Computed values

1. orthorhombic Y2Pt3NiGe4 in C222, #21: PBEsol density of states within about 0.4 eV of the Fermi level 0.552 states/eV per atom
2. tetragonal Y2BiO2 in I4/mmm, #139, Re-for-Y substitution (Re_Y), 1 out of 10: mBEEF density of states within about 0.4 eV of the Fermi level 0.218 states/eV per atom, spin polarisation near the Fermi level -23.08 %, net spin moment of the cell 1.008 μB, largest spin moment on one atom 0.881 μB
3. orthorhombic GaAlSb2 in C222, #21: r²SCAN density of states within about 0.4 eV of the Fermi level 0.333 states/eV per atom
4. tetragonal InAl5 in P4/mmm, #123, Zn-for-Al substitution (Zn_Al) (site 1 of 3), 1 out of 20: r²SCAN (remark: doubtful: the k-mesh, or the interpolation on it, may be too coarse) density of states within about 0.4 eV of the Fermi level 0.364 states/eV per atom